We ran rev-vdW-DF2 on the elementary step W(CH2)(CH3)* + * → W(CH3)* + CH2* on W(110) and found that its stretched W-C bond length in the TS geometry (bond breaking) is 2.98 Å, its imaginary frequency of the transition state (magnitude, rigid slab) is 155 cm-1, its q_Bader(ads) at the TS is -0.81 e and its zero-point vibrational energy correction to the forward reaction barrier is -0.02 eV.
We ran PBEsol at r²SCAN's lattice on oxygen-site sulfur paired with silicon-site aluminum (SO–AlSi) in alpha-quartz SiO2 (charge 0, C1 symmetry, atom: the defect's Al, with 3 O and 1 S as neighbours) and found that its ωE (stiffest axis, all other atoms clamped) is 621 cm-1.
When the gas-phase dissociative electron attachment e⁻ + Al(CH2tBu)Cl2 → Al(CH2tBu)Cl + Cl⁻ is calculated with ωB97M-V//ωB97X-D3(BJ) (remark: not checked against measurements), the thermodynamic energy threshold E_thr at 0 K is 1.59 eV.
When TiCl2 on the Si-terminated C49-TiSi2(021) surface (a < c < b) is calculated with rev-vdW-DF2 (remark: this method missed its lab check), the reaction energy of formation from solid titanium, gaseous HCl and gaseous H2 is -3.82 eV.